Calculated properties

ωB97M-V//ωB97X-D3(BJ) run on gaseous CrCp(CO)(NO), name: carbonyl(cyclopentadienyl)(nitrosyl)chromium (remark: spin-contaminated) finished: O 2p share of the orbital emptied by vertical ionization = 46 %, N 2p share of the orbital emptied by vertical ionization = 36 %, Cr 3d share of the orbital emptied by vertical ionization = 14 %, root-mean-square radius of the orbital emptied by vertical ionization = 1.4 Å